Within PBE0-D3(BJ) on r2SCAN+rVV10 geometries, the reaction Si-O + CH3OH → Si-OCH3 + H-O of one molecule with one Si-O bond in amorphous SiOCN with 11% H (modelled as Si40O40N18C10H14) (at one 1.68 Å bond picked for a low product, with the attacked Si bonded to 2 O, 1 N and 1 C, and the leaving O to 2 Si at an angle of 153° to the bond) (remark: the same calculation in r2SCAN+rVV10 missed its lab check on reaction energies; the glass is a bond-switching model) is found to have an overall reaction energy from the free gas molecule and guest-free glass to the product (negative if downhill) of -0.98 eV.
An unsupported (100) film with a thickness of 0.69 nm, made of NbAs [I41md] (4-atomic-layer slab, ordered Cl adsorption on the top side at a coverage of 2.4 × 10¹⁴ atoms/cm²) was studied in r2SCAN, where its perpendicular offset Δz of Cl above the highest-lying atom of the film equals 1.43 Å and its shortest Cl(ads)–Nb interatomic distance equals 2.57 Å.